Relaxed structures from a DFT study of interstitial H in amorphous In-Ga-Sn oxide (In:Ga:Sn = 1:1:1)

They can include metastable forms and reference structures, such as a clean host or a free molecule. Learned potentials proposed many of the starting structures, and made any amorphous part.

A periodic cell (Ga19HIn19O95Sn19, charge +1), relaxed in r2SCAN:
153
Lattice="12.5492 0 0 0 12.5492 0 0 0 12.5492" pbc="T T T"
In 0.391 4.853 0.317
O 0.033 6.912 0.313
O 2.633 10.692 0.342
In 9.39 12.529 0.269
Sn 4.018 5.142 0.423
O 12.488 9.676 0.482
In 6.379 10.518 0.456
O 11.488 0.053 0.737
O 3.362 3.29 0.714
Sn 3.512 8.842 0.811
O 4.788 12.521 0.925
O 6.207 2.209 0.988
O 3.989 6.974 1.036
O 2.038 1.027 1.121
In 0.068 1.677 1.215
O 9.422 1.959 1.177
Sn 9.285 8.598 1.243
Ga 6.947 3.821 1.431
O 11.015 4.59 1.387
O 7.641 12.017 1.38
Ga 3.047 12.119 1.426
O 9.904 10.521 1.509
Ga 11.672 10.958 1.5
O 8.993 6.71 1.583
Ga 0.269 8.149 1.625
O 5.451 4.833 1.92
O 4.977 9.739 1.86
O 0.867 3.587 1.956
O 1.901 8.768 2.266
Sn 6.083 0.751 2.358
In 2.754 2.633 2.579
O 11.239 8.218 2.599
O 8.027 9.288 2.793
O 8.074 4.096 2.892
Ga 9.455 1.852 3.033
Ga 8.861 5.731 3.05
O 0.094 11.205 3.048
O 11.401 2.101 3.074
Ga 8.347 11.193 3.118
Sn 11.861 4.158 3.197
O 3.08 11.478 3.17
O 4.424 1.48 3.353
O 7.542 1.692 3.365
O 0.342 5.996 3.422
O 9.655 12.545 3.397
O 3.081 4.471 3.604
Ga 4.823 5.014 3.642
O 6.52 11.746 3.594
O 1.473 1.427 3.791
Sn 1.657 10.121 3.868
In 5.003 10.442 3.887
O 10.397 5.314 4.249
O 7.857 6.616 4.293
In 11.511 12.498 4.278
O 5.173 6.633 4.391
Sn 11.591 7.245 4.376
Sn 8.024 8.538 4.69
O 3.385 9.416 4.737
In 3.151 0.502 4.796
O 0.436 8.744 4.759
O 9.492 2.728 4.868
Sn 7.434 2.974 4.876
O 5.796 4.063 4.906
O 8.744 10.412 4.918
O 0.119 3.823 5.065
In 1.79 5.227 5.077
O 6.087 9.1 5.156
Ga 0.8 2.16 5.363
O 10.056 7.988 5.436
O 1.643 11.381 5.518
O 2.648 7.047 5.679
Sn 4.408 7.914 5.694
In 6.632 5.878 5.908
O 11.271 11.088 5.867
O 4.576 11.997 5.904
O 12.168 0.943 6.025
Ga 9.935 4.244 5.998
O 7.26 1.467 6.214
O 2.407 1.925 6.177
O 0.17 6.498 6.156
O 8.065 4.444 6.284
Ga 1.272 8.043 6.256
O 7.693 7.801 6.709
Sn 9.412 10.941 6.716
Ga 0.266 11.868 6.791
O 2.653 4.64 6.884
O 7.337 11.276 7.082
O 5.072 6.506 7.15
In 3.197 10.802 7.233
Sn 5.924 0.277 7.303
O 10.413 5.665 7.275
O 4.39 9.096 7.33
Sn 9.637 7.618 7.452
O 1.475 9.324 7.507
In 8.863 1.563 7.589
In 6.436 9.493 7.606
O 9.971 3.218 7.662
O 4.866 1.95 7.88
In 2.834 2.842 7.933
O 1.836 12.322 7.882
O 9.859 12.387 8.004
Ga 3.649 5.742 8.071
O 11.608 7.844 8.117
O 9.426 9.504 8.06
Sn 12.44 5.975 8.156
O 0.099 4.064 8.43
O 12.078 11.067 8.419
O 4.888 11.493 8.496
O 1.866 6.565 8.55
Ga 0.011 9.324 8.603
O 7.274 0.96 8.767
In 9.131 4.716 8.927
O 4.069 4.181 9.055
Ga 5.588 3.107 9.187
O 9.036 6.824 9.228
O 1.397 2.085 9.49
O 7.129 4.237 9.45
O 6.597 8.947 9.575
Sn 1.869 0.168 9.832
O 10.922 1.41 9.838
Sn 10.96 11.997 9.784
O 3.995 6.911 9.904
Sn 12.088 2.977 9.967
O 2.499 10.693 10.009
O 12.542 6.268 10.319
O 12.514 9.041 10.409
O 10.365 4.081 10.516
Ga 5.375 7.918 10.536
In 4.534 11.182 10.522
Ga 7.08 0.745 10.561
H 9.39 1.469 10.604
Sn 2.089 6.792 10.552
O 5.783 2.031 10.668
In 8.299 8.223 10.673
O 0.3 11.975 10.888
O 3.474 0.478 10.95
Ga 6.791 5.02 11.141
O 9.739 11.329 11.098
O 6.733 6.833 11.177
O 6.409 11.745 11.245
O 8.66 1.435 11.269
Ga 11.701 7.586 11.346
Sn 1.214 10.194 11.522
O 5.171 4.408 11.613
O 4.826 9.332 11.702
O 2.172 8.372 11.781
O 2.228 5.322 11.887
O 10.057 8.047 11.852
O 12.342 3.006 11.979
In 4.48 1.888 12.234
In 9.817 3.581 12.501
O 7.902 4.399 12.489
O 7.826 9.162 12.507

A periodic cell (Ga19HIn19O95Sn19, charge +1), relaxed in HSE06:
153
Lattice="12.5492 0 0 0 12.5492 0 0 0 12.5492" pbc="T T T"
In 0.4 4.857 0.325
O 0.045 6.915 0.319
O 2.633 10.698 0.331
In 9.403 12.537 0.283
Sn 4.017 5.144 0.411
In 6.402 10.514 0.43
O 12.51 9.687 0.477
O 3.378 3.295 0.72
O 11.493 0.066 0.768
Sn 3.511 8.851 0.773
O 4.774 0.002 0.931
O 6.198 2.22 1.006
O 3.994 6.988 0.961
O 2.027 1.029 1.129
In 0.07 1.692 1.23
O 9.429 1.968 1.18
Sn 9.288 8.606 1.24
Ga 6.931 3.834 1.442
O 11.036 4.59 1.385
O 7.646 12.01 1.377
Ga 3.039 12.124 1.426
O 9.927 10.507 1.486
Ga 11.685 10.959 1.494
O 9.025 6.733 1.619
Ga 0.283 8.16 1.62
O 4.987 9.74 1.807
O 5.433 4.848 1.911
O 0.869 3.598 1.959
O 1.917 8.778 2.245
Sn 6.074 0.759 2.359
In 2.758 2.638 2.575
O 11.273 8.217 2.611
O 8.058 9.305 2.806
O 8.061 4.109 2.891
Ga 9.464 1.856 3.04
O 11.4 2.13 3.068
Ga 8.858 5.735 3.069
O 0.092 11.178 3.06
Ga 8.325 11.205 3.129
Sn 11.868 4.163 3.204
O 3.087 11.468 3.163
O 4.426 1.482 3.35
O 7.541 1.686 3.369
O 9.653 12.541 3.394
O 0.339 5.988 3.453
O 3.074 4.465 3.614
Ga 4.811 5.002 3.637
O 6.492 11.741 3.573
O 1.516 1.422 3.782
In 5.013 10.392 3.822
Sn 1.673 10.11 3.863
O 10.401 5.311 4.247
O 7.853 6.636 4.294
In 11.478 12.418 4.293
O 5.157 6.616 4.39
Sn 11.602 7.25 4.378
Sn 8.033 8.547 4.695
O 3.406 9.383 4.676
In 3.173 0.498 4.79
O 0.462 8.73 4.757
O 9.475 2.735 4.866
Sn 7.425 2.959 4.88
O 5.797 4.05 4.883
O 8.73 10.423 4.943
O 0.152 3.804 5.045
In 1.789 5.228 5.082
O 6.089 9.08 5.111
Ga 0.808 2.134 5.336
O 10.062 7.976 5.432
O 1.662 11.342 5.524
O 2.655 7.045 5.709
Sn 4.41 7.916 5.676
In 6.617 5.878 5.88
O 11.256 11.062 5.894
O 4.565 12.022 5.939
O 12.185 0.897 5.973
Ga 9.896 4.254 6.003
O 7.246 1.468 6.23
O 2.395 1.886 6.187
O 8.035 4.45 6.243
O 0.172 6.502 6.175
Ga 1.275 8.043 6.267
O 7.698 7.817 6.7
Sn 9.399 10.931 6.741
Ga 0.276 11.845 6.787
O 2.651 4.623 6.873
O 5.07 6.511 7.129
O 7.325 11.261 7.104
In 3.205 10.816 7.244
Sn 5.914 0.269 7.322
O 10.397 5.666 7.272
O 4.407 9.121 7.285
Sn 9.634 7.606 7.446
O 1.464 9.314 7.527
In 8.835 1.558 7.604
In 6.442 9.475 7.613
O 9.899 3.23 7.664
O 4.877 1.945 7.902
In 2.863 2.832 7.907
O 1.821 12.296 7.894
Ga 3.645 5.737 8.045
O 9.848 12.395 7.998
O 11.597 7.835 8.126
O 9.434 9.486 8.053
Sn 12.443 5.987 8.168
O 12.056 11.069 8.42
O 0.028 4.088 8.466
O 4.872 11.5 8.515
O 1.872 6.533 8.561
Ga 12.536 9.326 8.606
O 7.263 0.937 8.778
O 4.079 4.184 9.026
In 9.153 4.715 8.965
Ga 5.588 3.114 9.205
O 9.035 6.814 9.222
O 1.393 2.089 9.459
O 7.146 4.227 9.47
O 6.618 8.915 9.567
Sn 1.863 0.184 9.828
O 10.93 1.421 9.832
Sn 10.967 12.018 9.779
O 3.992 6.926 9.897
Sn 12.096 2.975 9.993
O 2.496 10.718 10.022
O 0.014 6.31 10.318
O 12.495 9.073 10.415
Ga 5.377 7.92 10.533
In 4.514 11.206 10.533
Ga 7.071 0.744 10.571
H 9.378 1.466 10.623
O 10.366 4.068 10.557
Sn 2.101 6.789 10.551
O 5.78 2.033 10.683
In 8.3 8.186 10.683
O 3.46 0.499 10.944
O 0.304 11.986 10.874
Ga 6.788 5.018 11.147
O 9.764 11.369 11.103
O 6.728 6.828 11.176
O 8.651 1.416 11.279
O 6.385 11.752 11.252
Ga 11.718 7.609 11.359
Sn 1.214 10.207 11.51
O 5.162 4.422 11.602
O 4.823 9.345 11.676
O 2.167 8.384 11.753
O 2.228 5.333 11.893
O 10.059 8.037 11.857
O 12.393 3.013 11.979
In 4.479 1.886 12.244
In 9.802 3.611 12.537
O 7.891 4.41 12.505
O 7.832 9.148 12.505

A periodic cell (Ga19HIn19O95Sn19, charge +1), relaxed in r2SCAN:
153
Lattice="12.5492 0 0 0 12.5492 0 0 0 12.5492" pbc="T T T"
In 9.358 12.353 0.146
In 0.43 4.83 0.271
O 0.079 6.889 0.338
Sn 4.021 5.163 0.378
In 6.338 10.519 0.411
O 2.699 10.656 0.393
O 12.541 9.605 0.506
O 11.681 0.001 0.642
O 3.363 3.318 0.706
Sn 3.545 8.824 0.894
O 4.815 12.484 0.893
O 9.463 1.791 1.019
O 6.168 2.229 0.981
O 2.086 1.055 1.134
O 3.917 6.931 1.158
Sn 9.292 8.599 1.249
O 11.018 4.612 1.327
In 0.146 1.707 1.382
Ga 6.941 3.844 1.358
O 7.632 11.976 1.358
Ga 3.068 12.128 1.425
O 9.926 10.54 1.477
Ga 11.704 10.862 1.51
O 8.946 6.719 1.578
Ga 0.294 8.083 1.69
O 5.471 4.874 1.877
O 5.018 9.728 1.915
O 0.896 3.665 1.979
Sn 6.067 0.745 2.318
O 1.899 8.766 2.33
In 2.811 2.686 2.595
O 11.217 8.245 2.609
O 8.08 4.101 2.834
O 8.068 9.299 2.821
Ga 9.47 1.797 2.922
O 11.338 2.21 2.999
Ga 8.824 5.759 3.053
O 0.058 11.193 3.074
Ga 8.308 11.203 3.115
O 7.585 1.685 3.245
Sn 11.847 4.25 3.16
O 3.042 11.504 3.185
O 9.685 12.511 3.35
O 4.416 1.46 3.356
O 0.306 6.086 3.425
O 3.073 4.527 3.623
Ga 4.803 5.114 3.579
O 6.515 11.779 3.603
O 1.418 1.483 3.728
Sn 1.643 10.133 3.919
In 4.978 10.498 3.936
O 10.359 5.333 4.24
O 7.82 6.638 4.296
O 5.14 6.696 4.394
Sn 11.556 7.3 4.421
In 11.427 12.307 4.394
Sn 7.404 3.014 4.721
Sn 7.991 8.561 4.727
O 3.371 9.43 4.72
In 3.061 0.512 4.801
O 5.781 4.117 4.809
O 0.389 8.791 4.814
O 9.446 2.682 4.877
O 8.721 10.453 4.944
O 0.095 3.864 5.028
In 1.779 5.258 5.123
O 6.059 9.144 5.217
Ga 0.711 2.166 5.316
O 10.01 8.018 5.473
O 1.571 11.418 5.577
O 2.572 7.112 5.712
Sn 4.35 7.944 5.71
In 6.598 5.881 5.905
O 4.485 11.971 5.888
O 12.101 0.922 5.989
O 7.086 1.463 6.015
Ga 9.906 4.249 5.97
O 11.219 11.031 6.035
O 2.323 1.973 6.146
O 8.023 4.412 6.22
O 0.114 6.539 6.189
Ga 1.204 8.097 6.347
O 7.659 7.812 6.728
Sn 9.316 10.932 6.779
O 2.686 4.695 6.916
Ga 0.175 11.916 6.957
O 5.069 6.561 7.146
O 7.274 11.284 7.117
Sn 5.836 0.272 7.22
In 8.701 1.685 7.301
O 10.357 5.674 7.272
O 4.263 9.115 7.354
In 3.072 10.841 7.378
Sn 9.572 7.619 7.499
O 9.967 3.192 7.611
O 1.302 9.422 7.568
In 6.31 9.519 7.642
O 4.778 1.895 7.844
In 2.861 2.872 7.914
O 9.69 12.537 7.917
O 1.724 12.417 7.981
Ga 3.707 5.754 8.128
O 9.358 9.515 8.132
Sn 12.391 6.005 8.186
O 11.523 7.866 8.185
O 0.056 4.082 8.367
O 4.884 11.473 8.479
O 7.159 1.15 8.613
O 1.812 6.607 8.551
O 11.904 11.168 8.612
Ga 12.366 9.424 8.686
In 9.176 4.662 8.926
O 4.231 4.17 8.991
Ga 5.684 2.986 9.105
O 9.017 6.774 9.271
O 7.173 4.214 9.403
O 11.889 1.103 9.596
O 1.656 2.321 9.634
O 6.593 8.882 9.566
Sn 10.51 12.255 9.751
Sn 1.689 0.316 9.942
O 3.969 6.903 9.889
Sn 12.223 2.997 9.96
O 2.486 10.76 9.982
Ga 7.198 0.695 10.417
O 12.487 6.197 10.362
O 0.129 8.907 10.425
O 10.394 3.878 10.451
Sn 2.037 6.842 10.534
Ga 5.351 7.914 10.547
In 4.488 11.276 10.528
O 5.932 2.011 10.67
In 8.278 8.162 10.709
O 8.997 0.874 10.804
O 3.45 0.549 10.932
Ga 6.801 4.972 11.083
O 6.44 11.724 11.146
O 6.683 6.789 11.213
O 10.173 11.051 11.218
O 0.524 11.98 11.313
Ga 11.714 7.577 11.397
Sn 1.309 10.142 11.544
O 5.202 4.345 11.633
O 4.834 9.33 11.722
O 2.248 5.33 11.821
O 2.263 8.343 11.828
O 10.057 8.002 11.882
O 12.349 2.961 12.006
In 4.504 1.953 12.155
H 12.27 12.353 12.283
O 7.952 4.315 12.411
In 9.898 3.498 12.467
O 7.842 9.186 12.505

A periodic cell (Ga19HIn19O95Sn19, charge +1), relaxed in HSE06:
153
Lattice="12.5492 0 0 0 12.5492 0 0 0 12.5492" pbc="T T T"
In 9.354 12.37 0.146
In 0.425 4.85 0.285
O 0.078 6.902 0.349
Sn 4.021 5.154 0.375
In 6.348 10.513 0.395
O 2.694 10.662 0.385
O 0.004 9.623 0.505
O 11.7 0.012 0.652
O 3.385 3.31 0.712
Sn 3.541 8.834 0.856
O 4.803 12.516 0.906
O 9.477 1.798 1.022
O 6.173 2.233 0.995
O 2.075 1.055 1.147
O 3.947 6.952 1.065
Sn 9.287 8.61 1.242
O 11.031 4.609 1.331
O 7.633 11.97 1.349
In 0.152 1.737 1.364
Ga 6.928 3.854 1.373
Ga 3.061 12.131 1.426
O 9.937 10.533 1.466
Ga 11.708 10.87 1.508
O 8.979 6.742 1.611
Ga 0.302 8.11 1.683
O 5.451 4.877 1.877
O 5.015 9.734 1.873
O 0.899 3.679 1.977
Sn 6.063 0.754 2.325
O 1.914 8.773 2.312
In 2.812 2.686 2.592
O 11.248 8.245 2.624
O 8.062 4.115 2.839
O 8.091 9.312 2.828
Ga 9.484 1.799 2.933
O 11.348 2.231 2.974
Ga 8.825 5.761 3.067
O 0.055 11.167 3.083
Ga 8.299 11.211 3.113
Sn 11.854 4.248 3.17
O 3.047 11.497 3.182
O 7.589 1.68 3.252
O 4.419 1.464 3.354
O 9.69 12.507 3.352
O 0.308 6.066 3.466
O 3.069 4.514 3.636
Ga 4.797 5.087 3.585
O 6.5 11.771 3.579
O 1.458 1.484 3.729
Sn 1.659 10.124 3.913
In 4.989 10.463 3.891
O 10.366 5.333 4.237
O 7.82 6.654 4.297
O 5.129 6.672 4.394
Sn 11.569 7.301 4.422
In 11.403 12.23 4.407
Sn 7.41 3.001 4.729
Sn 8 8.567 4.726
O 3.39 9.406 4.677
In 3.079 0.51 4.794
O 5.79 4.098 4.797
O 0.414 8.779 4.808
O 9.446 2.705 4.851
O 0.118 3.84 5.016
O 8.715 10.455 4.958
In 1.774 5.255 5.126
O 6.063 9.121 5.17
Ga 0.72 2.141 5.302
O 10.018 8.003 5.468
O 1.588 11.383 5.579
O 2.582 7.106 5.73
Sn 4.355 7.939 5.69
O 12.116 0.876 5.946
In 6.589 5.88 5.88
O 4.484 11.989 5.899
O 7.097 1.469 6.042
Ga 9.879 4.259 5.971
O 11.2 11.01 6.059
O 2.314 1.93 6.163
O 8.006 4.423 6.19
O 0.119 6.546 6.211
Ga 1.211 8.097 6.348
O 7.666 7.824 6.718
Sn 9.296 10.921 6.795
O 2.673 4.678 6.908
Ga 0.178 11.901 6.956
O 5.063 6.555 7.125
O 7.254 11.26 7.118
Sn 5.827 0.265 7.232
O 10.346 5.674 7.272
O 4.288 9.133 7.309
In 8.674 1.677 7.358
In 3.082 10.844 7.357
Sn 9.575 7.608 7.49
O 9.91 3.202 7.609
O 1.302 9.409 7.58
In 6.324 9.49 7.64
O 4.795 1.905 7.854
In 2.874 2.862 7.897
O 9.662 12.521 7.927
O 1.718 12.379 7.989
Ga 3.693 5.752 8.106
O 9.358 9.497 8.121
Sn 12.404 6.027 8.205
O 11.518 7.865 8.193
O 0 4.116 8.419
O 4.858 11.485 8.481
O 7.143 1.097 8.627
O 1.83 6.582 8.569
O 11.885 11.174 8.605
Ga 12.357 9.432 8.684
In 9.192 4.667 8.95
O 4.217 4.176 8.977
Ga 5.665 3.005 9.129
O 9.017 6.772 9.262
O 7.185 4.202 9.421
O 11.83 1.13 9.592
O 1.632 2.294 9.586
O 6.604 8.866 9.562
Sn 10.504 12.259 9.752
Sn 1.715 0.308 9.935
O 3.975 6.91 9.891
Sn 12.217 2.991 9.977
O 2.491 10.769 9.996
Ga 7.177 0.688 10.431
O 12.518 6.257 10.367
O 0.086 8.97 10.436
O 10.388 3.876 10.483
Sn 2.06 6.83 10.544
In 4.479 11.279 10.521
Ga 5.358 7.912 10.55
O 5.922 2.015 10.679
In 8.281 8.138 10.712
O 8.969 0.852 10.808
O 3.457 0.556 10.928
Ga 6.803 4.97 11.091
O 6.693 6.786 11.203
O 10.19 11.088 11.236
O 6.409 11.725 11.161
O 0.539 12.008 11.297
Ga 11.73 7.618 11.41
Sn 1.302 10.167 11.535
O 5.198 4.361 11.626
O 4.831 9.337 11.704
O 2.246 5.338 11.844
O 2.243 8.36 11.8
O 10.057 8.005 11.886
O 12.386 2.988 12.001
In 4.512 1.934 12.173
H 12.254 12.376 12.308
O 7.944 4.326 12.431
In 9.882 3.523 12.493
O 7.841 9.176 12.5

A periodic cell (Ga19HIn19O95Sn19, charge -1), relaxed in r2SCAN:
153
Lattice="12.5492 0 0 0 12.5492 0 0 0 12.5492" pbc="T T T"
O 12.503 6.918 0.005
O 2.283 5.813 0.157
O 4.545 7.205 0.184
In 9.366 12.499 0.224
In 0.324 4.771 0.293
O 2.591 10.721 0.297
O 12.511 9.688 0.435
In 6.312 10.593 0.393
Sn 4.145 5.227 0.501
Sn 3.508 8.881 0.708
O 11.42 0.02 0.834
O 3.393 3.361 0.766
O 4.795 12.501 0.894
O 6.117 2.263 1.045
O 2.038 1.053 1.142
In 0.042 1.619 1.238
O 9.311 1.905 1.219
Sn 9.165 8.611 1.198
Ga 6.982 3.817 1.426
O 10.976 4.504 1.353
Ga 0.278 8.092 1.409
O 7.607 12.013 1.392
Ga 3.037 12.13 1.375
O 9.851 10.492 1.462
Ga 11.63 10.886 1.472
O 8.961 6.723 1.594
O 4.943 9.724 1.835
O 0.847 3.538 1.96
O 5.478 4.94 1.998
O 1.926 8.661 2.149
Sn 6.037 0.755 2.352
O 11.292 8.19 2.47
In 2.716 2.636 2.585
O 7.997 9.326 2.81
O 7.981 4.132 2.95
Ga 9.451 1.799 3.048
O 0.052 11.154 3.03
O 11.386 2.072 3.1
Ga 8.83 5.744 3.058
Ga 8.295 11.22 3.141
O 3.038 11.486 3.13
Sn 11.851 4.157 3.165
O 4.376 1.465 3.369
O 7.511 1.678 3.35
O 0.309 5.983 3.386
O 9.64 12.511 3.453
O 6.463 11.763 3.614
O 3.028 4.442 3.738
Ga 4.772 4.959 3.722
O 1.428 1.413 3.827
Sn 1.637 10.116 3.814
In 4.944 10.441 3.843
O 10.36 5.302 4.222
O 7.798 6.659 4.26
Sn 11.579 7.269 4.272
In 11.54 12.495 4.273
O 5.098 6.604 4.418
O 3.337 9.363 4.634
Sn 7.979 8.582 4.695
O 0.415 8.752 4.704
In 3.081 0.509 4.836
O 9.457 2.704 4.846
Sn 7.403 2.979 4.832
O 5.733 4.025 4.976
O 8.674 10.458 4.974
O 0.108 3.856 5.063
O 6.023 9.106 5.106
In 1.799 5.201 5.274
O 10.022 8 5.339
Ga 0.772 2.191 5.396
O 1.585 11.407 5.497
O 2.618 7.077 5.735
Sn 4.376 7.946 5.693
Ga 9.912 4.257 5.945
In 6.638 5.905 5.883
O 11.213 11.133 5.911
O 4.489 11.964 5.911
O 12.154 0.959 6.026
O 2.453 2.183 6.109
O 0.171 6.516 6.118
O 7.218 1.439 6.156
O 8.037 4.442 6.201
Ga 1.223 8.103 6.233
O 7.641 7.842 6.672
Sn 9.377 10.995 6.776
Ga 0.22 11.898 6.852
Sn 5.896 0.217 7.232
O 10.337 5.724 7.193
O 5.161 6.597 7.164
O 7.298 11.271 7.154
O 2.602 4.909 7.28
O 4.316 9.134 7.304
Sn 9.567 7.667 7.395
O 1.39 9.43 7.444
In 3.111 10.842 7.397
In 8.809 1.633 7.524
O 9.951 3.245 7.58
O 4.827 1.805 7.84
In 6.347 9.498 7.755
In 2.994 2.93 7.942
O 11.523 7.963 7.915
O 1.796 12.481 7.869
Sn 12.326 6.048 8.077
O 9.272 9.525 8.063
O 9.767 12.478 8.088
O 12.469 4.126 8.226
Ga 3.986 5.739 8.278
O 12.025 11.11 8.471
O 4.934 11.438 8.492
Ga 12.513 9.337 8.608
O 7.188 1.176 8.748
O 4.522 4.102 8.919
In 9.249 4.733 8.934
O 1.274 7.006 8.99
Ga 5.88 2.824 9.064
O 8.957 6.837 9.151
O 11.991 1.308 9.404
O 7.311 4.095 9.448
O 1.785 2.389 9.604
O 6.407 8.777 9.655
Sn 1.705 0.374 9.838
Sn 10.973 12.232 9.833
O 3.857 6.731 9.938
O 2.462 10.818 9.899
Sn 12.401 3.211 10.003
H 11.393 6.469 10.056
O 10.483 4.018 10.441
O 12.395 9.068 10.4
In 4.497 11.34 10.52
Ga 7.297 0.8 10.607
O 5.912 2.018 10.73
In 8.157 8.143 10.651
O 0.824 4.883 10.789
Sn 1.991 6.582 10.81
O 3.41 0.57 10.95
Ga 5.236 7.765 10.868
O 0.338 12.003 11.014
Ga 6.805 4.834 11.094
O 6.724 6.649 11.104
O 9.903 11.275 11.099
O 8.959 1.335 11.151
Ga 11.463 7.603 11.163
O 6.48 11.791 11.16
Sn 1.204 10.203 11.426
O 4.766 9.517 11.638
O 5.154 4.335 11.655
O 2.176 8.402 11.705
O 9.899 8.137 11.84
O 12.138 2.767 12.039
In 4.467 2.015 12.167
In 9.844 3.27 12.314
O 7.946 4.279 12.462
O 7.638 9.095 12.514

A periodic cell (Ga19HIn19O95Sn19, charge -1), relaxed in HSE06:
153
Lattice="12.5492 0 0 0 12.5492 0 0 0 12.5492" pbc="T T T"
O 12.512 6.927 0.006
O 2.283 5.792 0.139
O 4.52 7.199 0.169
In 9.382 12.527 0.233
In 0.309 4.772 0.294
O 2.6 10.725 0.283
O 12.534 9.708 0.432
In 6.328 10.598 0.373
Sn 4.137 5.222 0.489
Sn 3.51 8.886 0.676
O 3.413 3.352 0.774
O 11.43 0.02 0.851
O 4.782 12.535 0.904
O 6.128 2.27 1.057
O 2.015 1.048 1.151
In 0.029 1.634 1.242
O 9.35 1.917 1.247
Sn 9.149 8.627 1.183
Ga 6.969 3.834 1.438
O 10.993 4.508 1.374
Ga 0.302 8.109 1.397
O 9.87 10.477 1.436
O 7.614 12.013 1.385
Ga 3.028 12.135 1.374
Ga 11.639 10.885 1.477
O 9.012 6.758 1.633
O 4.953 9.727 1.781
O 0.847 3.544 1.958
O 5.454 4.947 1.989
O 1.951 8.675 2.129
Sn 6.034 0.767 2.355
O 11.353 8.197 2.487
In 2.712 2.638 2.58
O 8.02 9.345 2.813
O 7.966 4.148 2.955
O 0.056 11.141 3.045
Ga 9.462 1.806 3.07
O 11.403 2.077 3.119
Ga 8.842 5.744 3.069
Ga 8.277 11.234 3.145
O 3.048 11.472 3.122
Sn 11.866 4.156 3.179
O 4.38 1.47 3.361
O 7.507 1.674 3.365
O 0.317 5.969 3.437
O 9.637 12.509 3.455
O 6.439 11.758 3.588
Ga 4.764 4.948 3.717
O 1.478 1.412 3.83
O 3.026 4.428 3.753
Sn 1.653 10.114 3.813
In 4.956 10.396 3.776
O 10.369 5.292 4.226
O 7.808 6.675 4.256
Sn 11.6 7.283 4.273
In 11.521 12.46 4.278
O 5.094 6.59 4.413
O 3.357 9.349 4.598
Sn 7.989 8.588 4.688
O 0.448 8.746 4.708
In 3.116 0.513 4.83
O 9.444 2.715 4.841
Sn 7.397 2.971 4.842
O 5.737 4.018 4.956
O 6.027 9.082 5.039
O 8.659 10.462 4.985
O 0.147 3.837 5.056
In 1.796 5.211 5.269
O 10.036 7.992 5.333
Ga 0.796 2.172 5.384
O 1.615 11.377 5.504
O 2.638 7.076 5.744
Sn 4.391 7.947 5.672
Ga 9.882 4.272 5.944
In 6.631 5.913 5.854
O 11.202 11.125 5.913
O 4.49 11.998 5.943
O 12.184 0.923 5.991
O 2.454 2.137 6.139
O 0.185 6.527 6.139
O 7.216 1.456 6.19
O 8.016 4.457 6.173
Ga 1.247 8.1 6.239
O 7.644 7.858 6.654
Sn 9.372 10.988 6.776
Ga 0.233 11.872 6.838
O 5.158 6.594 7.141
O 10.327 5.729 7.19
O 7.29 11.273 7.163
Sn 5.895 0.222 7.259
O 2.598 4.899 7.271
O 4.353 9.157 7.257
Sn 9.561 7.662 7.387
In 3.13 10.848 7.366
O 1.409 9.412 7.461
In 8.797 1.626 7.562
O 9.891 3.262 7.577
In 6.36 9.505 7.768
O 4.834 1.807 7.865
In 2.995 2.929 7.941
O 11.507 7.953 7.933
O 1.79 12.439 7.883
O 9.267 9.516 8.042
Sn 12.312 6.053 8.076
O 9.77 12.472 8.066
O 12.425 4.146 8.261
Ga 3.983 5.737 8.257
O 12.019 11.087 8.451
O 4.927 11.438 8.501
Ga 12.523 9.316 8.612
O 7.185 1.165 8.775
O 4.514 4.106 8.904
In 9.25 4.736 8.95
O 1.238 7.002 9.017
Ga 5.868 2.835 9.082
O 8.945 6.832 9.136
O 11.915 1.34 9.41
O 7.311 4.091 9.464
O 1.754 2.36 9.572
O 6.417 8.756 9.646
Sn 1.736 0.36 9.833
Sn 11.002 12.218 9.803
O 3.836 6.727 9.922
O 2.468 10.818 9.92
Sn 12.381 3.208 10.018
H 11.367 6.471 10.076
O 12.392 9.083 10.406
O 10.463 4.018 10.46
In 4.489 11.335 10.519
Ga 7.272 0.813 10.636
O 5.884 2.022 10.739
In 8.148 8.111 10.652
O 0.817 4.872 10.8
Sn 1.981 6.574 10.813
Ga 5.223 7.756 10.853
O 3.413 0.568 10.951
O 0.345 12.003 10.97
Ga 6.803 4.832 11.104
O 6.71 6.644 11.101
O 9.896 11.348 11.08
O 8.894 1.375 11.226
Ga 11.462 7.615 11.172
O 6.451 11.8 11.171
Sn 1.21 10.207 11.421
O 4.763 9.508 11.615
O 5.15 4.344 11.653
O 2.169 8.399 11.698
O 9.887 8.142 11.834
O 12.124 2.775 12.048
In 4.47 1.997 12.19
In 9.823 3.276 12.326
O 7.938 4.298 12.481
O 7.629 9.087 12.506
